Computed values

Cu$_{3}$CSe (Amm2), uniaxially strained by +1.6% along [010], zero transverse strain; PBE; average nearest-neighbour interatomic distance 2.127 Å; shortest Cu nearest-neighbour distance 2.010 Å; maximum first-shell bond length around copper 2.079 Å
Sn9Si7 (Cm), +3.6% biaxial strain in the (001) plane, other dimensions held; PBEsol; average nearest-neighbour interatomic distance 2.627 Å; shortest Si nearest-neighbour distance 2.470 Å; maximum first-shell bond length around silicon 2.714 Å
SrAgSF (P4/nmm), uniaxially strained by -3.6% along [001], zero transverse strain; PBEsol; average nearest-neighbour interatomic distance 2.531 Å; shortest F nearest-neighbour distance 2.443 Å; maximum first-shell bond length around fluorine 2.443 Å
Cu-Al-Ga compound Cu$_{7}$Al$_{2}$Ga$_{2}$ (P$\bar{6}$m2), uniaxially strained by +3% along [1$\bar{1}$00], zero transverse strain; PBE; average nearest-neighbour interatomic distance 2.461 Å; shortest Ga nearest-neighbour distance 2.440 Å; maximum first-shell bond length around gallium 2.922 Å
iron zinc oxide (FeZnO$_{2}$) (C2/m), lattice fixed to that of FeNiO$_{2}$; PBEsol; average nearest-neighbour interatomic distance 2.050 Å; mean Zn-site bond distance (CN = 6) 2.082 Å
TiOCl, sheet, on the lattice of VOCl; PBEsol; average nearest-neighbour interatomic distance 2.079 Å; thickness d from the bottommost to the topmost atom 4.932 Å; mean Ti-site bond distance (CN = 4) 2.008 Å
Ba$_{3}$P$_{6}$N$_{8}$O$_{6}$ (P$\bar{3}$), +1.5% [1$\bar{1}$00]/[11$\bar{2}$0] shear strain; PBEsol; average nearest-neighbour interatomic distance 1.730 Å; shortest P nearest-neighbour distance 1.537 Å; maximum first-shell bond length around phosphorus 1.735 Å
Li2MgMnPd4 (R-3m), -3.6% biaxial strain in the (0001) plane, other dimensions held; PBEsol; average nearest-neighbour interatomic distance 2.534 Å; shortest Mg nearest-neighbour distance 2.554 Å; maximum first-shell bond length around magnesium 2.634 Å
potassium indium tantalum chloride (K$_{4}$InTaCl$_{12}$) (R$\bar{3}$m), under biaxial strain of +3% in the (0001) plane, other dimensions fixed; PBEsol; average nearest-neighbour interatomic distance 2.594 Å; shortest Ta nearest-neighbour distance 2.358 Å; maximum first-shell bond length around tantalum 2.358 Å
beta-Si3N4 (P63/m), +1.5% shear strain between [11-20] and [1-100]; PBE; average nearest-neighbour interatomic distance 1.744 Å; shortest Si nearest-neighbour distance 1.740 Å; maximum first-shell bond length around silicon 1.751 Å
BaSrHf2O6 (Fm-3m, No. 225), cell parameters taken from BaSrTi2O6; PBEsol; average nearest-neighbour interatomic distance 2.131 Å; mean Hf-site bond distance (CN = 6) 1.968 Å
La2ScAlO6 (P4/mmm), on the lattice of La2CoAlO6; PBE; average nearest-neighbour interatomic distance 2.025 Å; mean Sc-site bond distance (CN = 6) 1.948 Å
TiYAl2O6 (P-3m1), +4.5% shear strain between [1-100] and [0001]; PBE; average nearest-neighbour interatomic distance 1.931 Å; shortest Al nearest-neighbour distance 1.857 Å; maximum first-shell bond length around aluminum 1.915 Å
molybdenum manganese iron boride (Mo$_{4}$MnFeB$_{4}$) (P4/m), under biaxial strain of +3% in the (001) plane, other dimensions fixed; PBEsol; average nearest-neighbour interatomic distance 2.167 Å; shortest Fe nearest-neighbour distance 2.385 Å; maximum first-shell bond length around iron 2.385 Å
t-selenium, under biaxial strain of +2% in the (0001) plane, other dimensions fixed; PBE+D3(BJ); average nearest-neighbour interatomic distance 2.437 Å; shortest Se nearest-neighbour distance 2.437 Å; maximum first-shell bond length around selenium 2.437 Å
HfMo (P-6m2), on the lattice of HfV; PBEsol; average nearest-neighbour interatomic distance 2.839 Å; mean Mo-site bond distance (CN = 12) 2.931 Å